First-principles data

## Si<sub>2</sub>GeC<sub>3</sub> (#8), +0.8% biaxial strain parallel to (100)
PET-MAD-S 1.6 (machine-learned potential) results
energy relative to the unstrained structure: 2.385 meV atom⁻¹
direction-averaged in-plane stress σ<sub>ip</sub> (positive for tension): 4.257 GPa